Simulation summary

[PBEsol+U] ZnCl2, sheet, -0.75% biaxial strain in its plane: calculated direct band gap = 5.116 eV
[PBEsol0] LiBa2CuAs2 (No. 187): calculated direct band gap = 1.772 eV
[DFT-PBEsol] Al4PAsSb2 (Cm): calculated direct band gap = 0.956 eV
[DFT-HSE06] Ge2H7NS (No. 9): calculated direct band gap = 3.987 eV, reciprocal of the direction-averaged inverse hole effective mass = 1.622 mₑ